1. Sr2Rh3PtAs4 (No. 115): r2SCAN lightness in the CIE L*a*b* color space 74, colour parameter a* -1, color parameter b* 9, C* 9
2. In2RhS4 (Imma): r2SCAN lightness in the CIE L*a*b* color space 58, colour parameter a* -2, color parameter b* -6, C* 7
3. MgSnP (No. 12): r2SCAN+rVV10 lightness in the CIE L*a*b* color space 63, colour parameter a* 6, color parameter b* -4, C* 7
4. Zr4Pt2In5 (No. 10): r2SCAN lightness in the CIE L*a*b* color space 79, colour parameter a* 0.00, color parameter b* 2, C* 2
5. Ti7SiN8 (Fm-3m): r2SCAN lightness in the CIE L*a*b* color space 85, colour parameter a* -5, color parameter b* 29, C* 29
6. PuMgRuRh (No. 216): r2SCAN lightness in the CIE L*a*b* color space 78, colour parameter a* 1, color parameter b* 4, C* 4
7. Mo3ReBe8 (No. 156): r2SCAN lightness in the CIE L*a*b* color space 81, colour parameter a* 1, color parameter b* 1, C* 1
8. SrAuGa2Ge (Imm2): r2SCAN lightness in the CIE L*a*b* color space 78, colour parameter a* 4, color parameter b* 4, C* 6
9. Hf2In3 (No. 83): r2SCAN lightness in the CIE L*a*b* color space 77, colour parameter a* 1, color parameter b* -1, C* 2
10. MoPd4Pt (No. 10): r2SCAN lightness in the CIE L*a*b* color space 88, colour parameter a* 0.00, color parameter b* 2, C* 2
11. Sc2AsS (P63/mmc): r2SCAN lightness in the CIE L*a*b* color space 60, colour parameter a* -1, color parameter b* 0.00, C* 1
12. Ir2ZnB (No. 194): r2SCAN lightness in the CIE L*a*b* color space 83, colour parameter a* -5, color parameter b* 7, C* 8
13. YRh5InAs2 (No. 123): r2SCAN lightness in the CIE L*a*b* color space 83, colour parameter a* 1, color parameter b* 6, C* 6
14. NdCu2Ge2 (No. 139): r2SCAN lightness in the CIE L*a*b* color space 75, colour parameter a* 4, color parameter b* -1, C* 4
15. Ca8CuIn2 (No. 12): r2SCAN lightness in the CIE L*a*b* color space 79, colour parameter a* 1, color parameter b* 1, C* 1
16. Ca3Mg2Al4 (No. 12): r2SCAN lightness in the CIE L*a*b* color space 82, colour parameter a* 3, color parameter b* 3, C* 4
17. Ba2Pd6BiTe (No. 12): r2SCAN+rVV10 lightness in the CIE L*a*b* color space 76, colour parameter a* -2, color parameter b* 2, C* 3
18. SrIr5Zn7 (No. 44): r2SCAN lightness in the CIE L*a*b* color space 80, colour parameter a* -1, color parameter b* 4, C* 4
19. TaIrAl2 (P4/mmm): r2SCAN lightness in the CIE L*a*b* color space 79, colour parameter a* 2, color parameter b* 1, C* 2
20. Sc4NCl6 (No. 55): r2SCAN lightness in the CIE L*a*b* color space 64, colour parameter a* -17, color parameter b* 32, C* 36
21. Sr2Pd3Bi4 (I4/mmm): r2SCAN+rVV10 lightness in the CIE L*a*b* color space 75, colour parameter a* 8, color parameter b* 17, C* 18
22. Ni7GeP2 (No. 139): r2SCAN lightness in the CIE L*a*b* color space 80, colour parameter a* 0.00, color parameter b* 5, C* 5
23. CaMg2Al9 (No. 166): r2SCAN lightness in the CIE L*a*b* color space 91, colour parameter a* 0.00, color parameter b* 0.00, C* 0.00
24. Sc3Hf2TiN6 (No. 12): r2SCAN lightness in the CIE L*a*b* color space 71, colour parameter a* 26, color parameter b* 50, C* 57